{"compound": "α-cristobalite SiO2(101) with a single-silanol density of 4.9 nm⁻²", "system": "band of the O-H stretch of OH bonded to Si (2 modes per cell) at the reacting site before the step O-H* + InMe3 → O-InMe2* + CH4, A_cell = 1.6 nm²", "method": "DFT-PBEsol", "remark": "not checked against measurements; rough, from few k-points", "infrared intensity (per cell, summed over both in-plane directions) [km/mol]": 790}
{"compound": "(2×1) reconstruction of clean Si(001)", "system": "band of the antisymmetric deformation of SiH3 bonded to Si (2 modes per cell) at the reacting site after the step Si2H6(g) → Si2H5* + H* (at neighbouring atoms of two dimers in one row (bare Si and bare Ge)), A_cell = 2.4 nm²", "method": "r2SCAN+rVV10", "remark": "not checked against measurements; this method's intensities are noisy on Si and Ge, and weak ones by twofold or more; the product may have lower forms", "infrared intensity (per cell, field normal to the surface) [km/mol]": 57}
{"compound": "β-Si3N4(0001) with 6.0 NH2 and 6.0 NH per nm²", "system": "band of the Si-C stretch of CH3 bonded to Si (mixed with the rock of CH3 bonded to Si; bend of NH bonded to two Si; one mode per cell) at the reacting site after the step N-H* + SiMe3Cl → N-SiMe3* + HCl, 1.5 nm² cell", "method": "r2SCAN+rVV10", "remark": "not checked against measurements; the product may have lower forms; less sure, as it couples to atoms that were held", "infrared intensity (per cell, field normal to the surface) [km/mol]": 4.1}
{"compound": "α-Al2O3(0001) (hydroxylated, bridging OH: 15.3 nm⁻²)", "system": "band of the bend of OH bonded to Hf (mixed with the bend of OH bonded to two Al; one mode per cell) at the reacting site after the step O-HfCl3* + H2O → O-HfCl2(OH)* + HCl (earlier: HfCl4 binds at O-H and loses Cl as HCl), A_cell = 1.4 nm²", "method": "rev-vdW-DF2", "remark": "not checked against measurements; the product may have lower forms; less sure, as it couples to atoms that were held", "infrared intensity (per cell, field normal to the surface) [km/mol]": 0.5}